Calculated properties

An atomically thin sheet of AsGe3P2 was studied in MACE-MPA-0+D3(BJ) (machine-learned potential), where its enthalpy of mixing from the two-dimensional end members GeP and GeAs of the same structure type equals -2.903 meV/atom.